Q: What does optB86b-vdW give for bismuth on the molybdenum site (next to 5 S and 1 Se) in ordered MoVS<sub>3.5</sub>Se<sub>0.5</sub> (space group P1, triclinic) (site fraction 1/4)?
A: The density of states within about 0.4 eV of the Fermi level is 0.533 states/eV per atom.

Q: What does r2SCAN give for the tantalum palladium telluride TaPd<sub>6</sub>Te (space group P4/mmm, tetragonal)?
A: The density of states within about 0.4 eV of the Fermi level is 0.476 states/eV per atom.

Q: What does LDA give for a neutral vacant osmium site in B2 OsSi (calculated in a cell of 32 atoms)?
A: The density of states within about 0.4 eV of the Fermi level is 0.267 states/eV per atom.

Task: estimate the r2SCAN-L result for the La-Pd-Ga compound LaPd<sub>4</sub>Ga (space group Cmmm, orthorhombic).
Answer: density of states within about 0.4 eV of the Fermi level 0.357 states/eV per atom